Computed values

Ni2MgAsO6 [P1] by r2SCAN+U -> average phonon frequency of the Mg atoms 322 1/cm, average phonon frequency of the Ni atoms 270 1/cm, average phonon frequency of the As atoms 303 1/cm, average phonon frequency of the O atoms 490 1/cm
layered RhLiO2 [R-3m] by r2SCAN -> average phonon frequency of the Li atoms 271 1/cm, average phonon frequency of the Rh atoms 256 1/cm, average phonon frequency of the O atoms 454 1/cm